Cd2GeSe4 (I-42m, No. 121), (001) biaxial strain, ε = +1.6% | LDA | E(ε) − E(0): 0.981 meV atom⁻¹ | average in-plane stress (tensile positive): 0.415 GPa
NaFeS3 (R-3, No. 148), (0001) biaxial strain, ε = -2% | PBEsol | cell volume per atom: 18.2 Å³/atom
Ag4CaAs2 (R-3m) | PET-OMat-S (machine-learned potential) | cell volume per atom: 20.2 Å³/atom
Na2AsPS4 (P1, No. 1), under uniaxial strain of +2% in the [001] direction | TASK | calculated minimum direct band gap: 2.205 eV